DFT results

[r2SCAN+SOC] tetragonal NbMo₅Pt₂ (P4̄m2), zinc-for-platinum substitution, site fraction 1/8: density of states within about 0.4 eV of the Fermi level = 0.941 states/eV per atom
[r2SCAN+SOC] tetragonal La₈Ge₅As (I4̄), neutral germanium vacancy (site 1 of 2), 28 atoms per supercell: density of states within about 0.4 eV of the Fermi level = 0.791 states/eV per atom
[PBEsol] tetragonal Fe₂CoRu₅Ga₈ (I4/mmm): density of states within about 0.4 eV of the Fermi level = 0.839 states/eV per atom, spin polarisation near the Fermi level = -24.31 %, largest spin moment on one atom = 1.227 μB, energy of mixing from FeCo3Ga4 and FeRu3Ga4 in the P4/mmm structure = 1.899 meV/atom
[r²SCAN] monoclinic Mg₃LaRh₈ (Cm): density of states within about 0.4 eV of the Fermi level = 0.842 states/eV per atom
[optPBE-vdW] orthorhombic silver indium sulfide (Pmn2₁), tellurium-for-sulfur substitution (next to 1 Ag and 3 In), site fraction 1/16: density of states within about 0.4 eV of the Fermi level = 0.068 states/eV per atom
[MGGAC] tetragonal CaRh₂Al₂ (P4/nmm), neutral rhodium vacancy (5-fold site), 30 atoms per supercell: density of states within about 0.4 eV of the Fermi level = 0.377 states/eV per atom
[HSE06] Y2Rh3Si (P63/mmc): density of states within about 0.4 eV of the Fermi level = 0.393 states/eV per atom
[rVV10] trigonal Hf₃SSe₃Te₂ (P3m1): density of states within about 0.4 eV of the Fermi level = 0.221 states/eV per atom